Computed values

Crystal & Symmetry & Functional & Result \\
\hline
monoclinic C3Nb2Ti2 & C2/m & r2SCAN & titanium 3d density of states at the Fermi energy per eV per titanium atom 0.37; niobium 4d density of states at the Fermi energy per eV per niobium atom 0.60; carbon 2p density of states at the Fermi energy per eV per carbon atom 0.070 \\
Sr2NiCuGa2 & Ibam & r2SCAN & strontium 4d density of states at the Fermi energy per eV per strontium atom 0.68; nickel 3d density of states at the Fermi energy per eV per nickel atom 0.71; copper 3d density of states at the Fermi energy per eV per copper atom 0.12; gallium 4s density of states at the Fermi energy per eV per gallium atom 0.040; gallium 4p density of states at the Fermi energy per eV per gallium atom 0.81 \\
trigonal Al2HfMgPt2 & P-3m1 & r2SCAN & hafnium 5d density of states at the Fermi energy per eV per hafnium atom 0.96; platinum 5d density of states at the Fermi energy per eV per platinum atom 0.22; aluminum 3p density of states at the Fermi energy per eV per aluminum atom 0.34 \\
hexagonal AsHfNi & P-6m2 & r2SCAN & hafnium 5d density of states at the Fermi energy per eV per hafnium atom 1.03; nickel 3d density of states at the Fermi energy per eV per nickel atom 0.51; arsenic 4s density of states at the Fermi energy per eV per arsenic atom 0.013; arsenic 4p density of states at the Fermi energy per eV per arsenic atom 0.080 \\
monoclinic HfNiSi2Zr & C2/m & r2SCAN & hafnium 5d density of states at the Fermi energy per eV per hafnium atom 0.88; zirconium 4d density of states at the Fermi energy per eV per zirconium atom 1.07; nickel 3d density of states at the Fermi energy per eV per nickel atom 0.51; silicon 3p density of states at the Fermi energy per eV per silicon atom 0.16 \\
orthorhombic CuPd2Zr & Pmmn & r2SCAN & zirconium 4d density of states at the Fermi energy per eV per zirconium atom 0.71; palladium 4d density of states at the Fermi energy per eV per palladium atom 0.13; copper 3d density of states at the Fermi energy per eV per copper atom 0.083 \\
Ni15RhZn4 & P4/mmm & r2SCAN & nickel 3d density of states at the Fermi energy per eV per nickel atom 0.71; rhodium 4d density of states at the Fermi energy per eV per rhodium atom 0.91; zinc 3d density of states at the Fermi energy per eV per zinc atom 0.019 \\
monoclinic O10P3Pb2 & Cm & r2SCAN & lead 6s density of states at the Fermi energy per eV per lead atom 0.63; lead 6p density of states at the Fermi energy per eV per lead atom 0.055; phosphorus 3p density of states at the Fermi energy per eV per phosphorus atom 0.021; oxygen 2p density of states at the Fermi energy per eV per oxygen atom 0.32 \\
ZnIn14Sn & P4/mmm & r2SCAN & zinc 3d density of states at the Fermi energy per eV per zinc atom 0.006; indium 5s density of states at the Fermi energy per eV per indium atom 0.13; indium 5p density of states at the Fermi energy per eV per indium atom 0.30; tin 5s density of states at the Fermi energy per eV per tin atom 0.10; tin 5p density of states at the Fermi energy per eV per tin atom 0.43 \\
orthorhombic BaIrSr3 & Cmcm & r2SCAN+rVV10 & barium 5d density of states at the Fermi energy per eV per barium atom 0.68; strontium 4d density of states at the Fermi energy per eV per strontium atom 0.51; iridium 5d density of states at the Fermi energy per eV per iridium atom 0.15 \\
orthorhombic O4RhSb & Cmmm & r2SCAN & rhodium 4d density of states at the Fermi energy per eV per rhodium atom 0.19; antimony 5s density of states at the Fermi energy per eV per antimony atom 0.011; antimony 5p density of states at the Fermi energy per eV per antimony atom 0.001; oxygen 2p density of states at the Fermi energy per eV per oxygen atom 0.032 \\
rhombohedral AuBaMgPd & R3m & r2SCAN & barium 5d density of states at the Fermi energy per eV per barium atom 0.40; palladium 4d density of states at the Fermi energy per eV per palladium atom 0.093; gold 5d density of states at the Fermi energy per eV per gold atom 0.036 \\
monoclinic Ba2IrZn2 & C2/m & r2SCAN & barium 5d density of states at the Fermi energy per eV per barium atom 0.66; iridium 5d density of states at the Fermi energy per eV per iridium atom 0.35; zinc 3d density of states at the Fermi energy per eV per zinc atom 0.007 \\
SrNiSiN & P4/nmm & r2SCAN & strontium 4d density of states at the Fermi energy per eV per strontium atom 0.20; nickel 3d density of states at the Fermi energy per eV per nickel atom 0.48; silicon 3p density of states at the Fermi energy per eV per silicon atom 0.30; nitrogen 2p density of states at the Fermi energy per eV per nitrogen atom 0.21 \\
hexagonal AuSnTb & P63mc & r2SCAN & terbium 5d density of states at the Fermi energy per eV per terbium atom 0.22; gold 5d density of states at the Fermi energy per eV per gold atom 0.034; tin 5s density of states at the Fermi energy per eV per tin atom 0.003; tin 5p density of states at the Fermi energy per eV per tin atom 0.069 \\
tetragonal Cu12NiPd3 & P4/mmm & r2SCAN & nickel 3d density of states at the Fermi energy per eV per nickel atom 0.72; palladium 4d density of states at the Fermi energy per eV per palladium atom 0.17; copper 3d density of states at the Fermi energy per eV per copper atom 0.18 \\
tetragonal NSr4Te2 & I4/mmm & r2SCAN+rVV10 & strontium 4d density of states at the Fermi energy per eV per strontium atom 0.55; nitrogen 2p density of states at the Fermi energy per eV per nitrogen atom 0.055; tellurium 5s density of states at the Fermi energy per eV per tellurium atom 0.031; tellurium 5p density of states at the Fermi energy per eV per tellurium atom 0.048 \\
tetragonal Au2SiTe4Zn & I-42m & r2SCAN+rVV10 & gold 5d density of states at the Fermi energy per eV per gold atom 0.004; zinc 3d density of states at the Fermi energy per eV per zinc atom 0.00; silicon 3p density of states at the Fermi energy per eV per silicon atom 0.00; tellurium 5s density of states at the Fermi energy per eV per tellurium atom 0.00; tellurium 5p density of states at the Fermi energy per eV per tellurium atom 0.007 \\
monoclinic Co2GeNi8 & C2/m & r2SCAN & cobalt 3d density of states at the Fermi energy per eV per cobalt atom 1.07; nickel 3d density of states at the Fermi energy per eV per nickel atom 0.87; germanium 4s density of states at the Fermi energy per eV per germanium atom 0.078; germanium 4p density of states at the Fermi energy per eV per germanium atom 0.25 \\
Nb2MoCo & P4/mmm & r2SCAN & niobium 4d density of states at the Fermi energy per eV per niobium atom 0.64; molybdenum 4d density of states at the Fermi energy per eV per molybdenum atom 0.36; cobalt 3d density of states at the Fermi energy per eV per cobalt atom 0.28 \\
Ti5Ga4 & P63/mcm & r2SCAN & titanium 3d density of states at the Fermi energy per eV per titanium atom 1.21; gallium 4s density of states at the Fermi energy per eV per gallium atom 0.015; gallium 4p density of states at the Fermi energy per eV per gallium atom 0.27 \\
HfV4W & F-43m & r2SCAN & hafnium 5d density of states at the Fermi energy per eV per hafnium atom 1.14; vanadium 3d density of states at the Fermi energy per eV per vanadium atom 1.55; tungsten 5d density of states at the Fermi energy per eV per tungsten atom 0.99 \\
orthorhombic Ir2Mg2Sc & Cmmm & r2SCAN & scandium 3d density of states at the Fermi energy per eV per scandium atom 0.27; iridium 5d density of states at the Fermi energy per eV per iridium atom 0.17 \\
rhombohedral Mg2MnPd4Sb & R-3m & r2SCAN & manganese 3d density of states at the Fermi energy per eV per manganese atom 0.21; palladium 4d density of states at the Fermi energy per eV per palladium atom 0.16; antimony 5s density of states at the Fermi energy per eV per antimony atom 0.087; antimony 5p density of states at the Fermi energy per eV per antimony atom 0.36 \\
tetragonal Cu4InZn8 & I4/mmm & r2SCAN & copper 3d density of states at the Fermi energy per eV per copper atom 0.070; zinc 3d density of states at the Fermi energy per eV per zinc atom 0.007; indium 5s density of states at the Fermi energy per eV per indium atom 0.23; indium 5p density of states at the Fermi energy per eV per indium atom 0.18 \\
La2Pt2GeAs & P-6m2 & r2SCAN & lanthanum 5d density of states at the Fermi energy per eV per lanthanum atom 0.44; lanthanum 4f density of states at the Fermi energy per eV per lanthanum atom 0.068; platinum 5d density of states at the Fermi energy per eV per platinum atom 0.32; germanium 4s density of states at the Fermi energy per eV per germanium atom 0.015; germanium 4p density of states at the Fermi energy per eV per germanium atom 0.84; arsenic 4s density of states at the Fermi energy per eV per arsenic atom 0.010 \\
trigonal MnS8Ti4 & P-3m1 & r2SCAN+rVV10 & manganese 3d density of states at the Fermi energy per eV per manganese atom 0.26; titanium 3d density of states at the Fermi energy per eV per titanium atom 0.64; sulfur 3p density of states at the Fermi energy per eV per sulfur atom 0.051 \\
La2YCu6 & P6/mmm & r2SCAN & lanthanum 5d density of states at the Fermi energy per eV per lanthanum atom 1.07; lanthanum 4f density of states at the Fermi energy per eV per lanthanum atom 0.13; yttrium 4d density of states at the Fermi energy per eV per yttrium atom 0.92; copper 3d density of states at the Fermi energy per eV per copper atom 0.074 \\
monoclinic CrV2W2 & C2/m & r2SCAN & vanadium 3d density of states at the Fermi energy per eV per vanadium atom 0.67; tungsten 5d density of states at the Fermi energy per eV per tungsten atom 0.26; chromium 3d density of states at the Fermi energy per eV per chromium atom 0.45 \\
orthorhombic Fe2IrPt2 & Immm & r2SCAN & iron 3d density of states at the Fermi energy per eV per iron atom 0.65; iridium 5d density of states at the Fermi energy per eV per iridium atom 0.45; platinum 5d density of states at the Fermi energy per eV per platinum atom 0.39 \\
tetragonal CuPd6Rh & P4/mmm & r2SCAN & rhodium 4d density of states at the Fermi energy per eV per rhodium atom 1.37; palladium 4d density of states at the Fermi energy per eV per palladium atom 0.91; copper 3d density of states at the Fermi energy per eV per copper atom 0.26 \\
orthorhombic LaNiZn2 & Cmcm & r2SCAN & lanthanum 5d density of states at the Fermi energy per eV per lanthanum atom 0.63; lanthanum 4f density of states at the Fermi energy per eV per lanthanum atom 0.092; nickel 3d density of states at the Fermi energy per eV per nickel atom 0.32; zinc 3d density of states at the Fermi energy per eV per zinc atom 0.009 \\